We ran r²SCAN+D3(BJ) on a two-dimensional structure of orthorhombic Mo1 S2 Se2 Ta1 [Pmc21] (thickness of 4 layers) and found that its electronic density of states near the Fermi level (within about 0.2 eV) is 0.462 states/eV per atom.

When trigonal Ga6 Rh1 Sr2 [P-3m1] is calculated with TM, the electronic density of states near the Fermi level (within about 0.2 eV) is 0.454 states/eV per atom.

When the (010) surface of Sr2Ag2Ga [C2/c] (12.1 Å film) is calculated with DFT-HSE06, the electronic density of states near the Fermi level (within about 0.2 eV) is 0.575 states/eV per atom.

When a (110) slab of tetragonal Pd2 Ti1 Zn3 [P4mm] (thickness t = 9.0 Å) is calculated with DFT-HSE06 (remark: doubtful), the electronic density of states near the Fermi level (within about 0.2 eV) is 0.310 states/eV per atom.

We ran rVV10 on the (010) surface of Sc3NiZn2 [Cmmm] (13.7 Å film) (remark: doubtful) and found that its electronic density of states near the Fermi level (within about 0.2 eV) is 0.830 states/eV per atom.

When the (101) surface of PtSn4 [P4/nbm] (8.5 Å film) is calculated with DFT-r2SCAN, the electronic density of states near the Fermi level (within about 0.2 eV) is 0.319 states/eV per atom.

We ran DFT-PBEsol on the (100) surface of Nb6WPt [I4/mmm] (6.9 Å film) and found that its electronic density of states near the Fermi level (within about 0.2 eV) is 1.191 states/eV per atom.

We ran HISS on a thin (100)-oriented layer of La4 Pt4 Sr1 (thickness t ≈ 10 Å (ordered-cell indices)) and found that its electronic density of states near the Fermi level (within about 0.2 eV) is 0.510 states/eV per atom.

We ran HSE12s on a (100) slab of tetragonal Ge1 La1 P1 Pd1 [P4/nmm] (thickness t = 6.2 Å) and found that its electronic density of states near the Fermi level (within about 0.2 eV) is 0.442 states/eV per atom.

When a (100) slab of tetragonal Co1 V7 [I4/mmm] (thickness t = 4.1 Å) is calculated with DFT-HSE06, the electronic density of states near the Fermi level (within about 0.2 eV) is 1.028 states/eV per atom.

When a (111) slab of cubic Ra2 Sn1 [Fm-3m] (thickness t = 9.8 Å) is calculated with WC, the electronic density of states near the Fermi level (within about 0.2 eV) is 0.705 states/eV per atom.

We ran HSE12 on a thin (110)-oriented layer of Ni1 Y2 Zn1 (~10 Å thick, outermost Y replaced by Lu) and found that its electronic density of states near the Fermi level (within about 0.2 eV) is 0.498 states/eV per atom.